Compound	Space group	System	Functional	Remark	Result
single molybdenum adatom on Ta(110) whose surface layer is a quarter Bi	-	-	r2SCAN+rVV10	the adatom is metastable, as it's lower once it enters or rearranges the surface; the adatom is partly embedded, or the surface buckles under it; the added element's arrangement is assumed	shortest distance to an Ta atom at the most stable adsorption site 2.38 Å; vertical adatom height in the most favourable adsorption site, referenced to the clean surface's outermost atom 0.59 Å; Bader partial charge at the energetically preferred site -0.42 e; adatom spin moment magnitude (Hirshfeld) at the preferred adsorption site 0.00 μ_B
fluorinated monoclinic ZrO2(-111), with 18.0 F per nm²	-	etch step *ZrF4 + HCl(g) → *ZrF4-Cl + H (on 1 O) (HCl splitting its H-Cl bond), at a site with one Zr that starts bonded to O at 1.97, O at 1.99, O at 2.24, F at 2.02, F at 2.07, F at 2.16 and F at 2.36 Å, 1.33 nm² cell	r2SCAN+rVV10	the product is barely a minimum; the surface is metastable, as it has a lower form	newly formed Zr–Cl bond distance in the product state 2.50 Å
CHCHCH adsorbed on the Si-terminated CoSi2(111) surface precovered with 16.1 Si atoms/nm²	-	simulation cell of 1.12 nm² in the surface plane	RPBE//rev-vdW-DF2	the same calculation in rev-vdW-DF2 missed its lab check on clean surfaces	formation energy relative to CH4(g) and H2(g) 4.53 eV; ΔΔE_ads vs. clean surface (positive = weaker binding) 0.39 eV
alpha-Al2O3	R-3c, rhombohedral	H–O defect pair (H_i–O_i), charge -1, C1 symmetry, local vibrational mode: the 2nd highest of 5, a bend or wag of H across its bond to O	r2SCAN meta-GGA	-	mode kinetic energy fraction on the defect H 0.91; modal KE fraction (O neighbour, 0.99 Å from defect H) 0.03; angle between the c axis and the displacement of the defect H atom 53 degrees
YCo2Si2	I4/mmm, tetragonal	r2SCAN lattice parameters and atomic positions	HSE06 hybrid DFT	-	product of bulk resistivity and electron mean free path for current along a, with constant mean free path 22.6 ×10⁻¹⁶ Ω m²; ρλ along the c axis at constant λ 10.1 ×10⁻¹⁶ Ω m²; resistivity-mean free path product ρλ in the constant-λ approximation (from the orientationally averaged conductivity) 16.0 ×10⁻¹⁶ Ω m²
gaseous TaFCl3	-	name: trichlorofluorotantalum	ωB97M-V//ωB97X-D3(BJ)	-	ΔE_relax (cation, neutral geometry → cation geometry) -0.69 eV
non-crystalline Ga-Zn oxide of metal composition Ga:Zn = 2:1	-	O atom (bonded to 2 Ga and 1 Zn; 3.62 Å from the defect) at interstitial H (charge -1; as H on metal; nearest metals Ga at 1.6 Å, Ga at 1.9 Å, Ga at 2.6 Å, Zn at 2.7 Å and Zn at 3.2 Å)	r2SCAN meta-GGA	not checked against measurements; a learned potential made the glass; usually not the lowest form at this charge; without the cell's charged background, about 0.2 eV higher per unit of positive charge; with the core hole its sign may differ	initial-state O 1s core-level shift (CLS) from the mean O binding energy in the defect-free film 0.05 eV; initial-state chemical shift of the O 1s XPS binding energy from the same atom's defect-free value 0.00 eV
a free-standing (011) film of 10 cation layers cut from polar orthorhombic (Pca21) Hf0.5Zr0.5O2	-	polar axis c, Hf and Zr in alternate planes, bare	one-shot HSE06 on r2SCAN+rVV10 orbitals and geometries	this method missed its lab check; it may have no barrier to the lower form; only metastable; the k-mesh can miss a band edge	bulk-referenced ionization potential of the positively polarized surface 6.03 eV; ionisation energy I from bulk Ev at the surface with negative bound charge 8.49 eV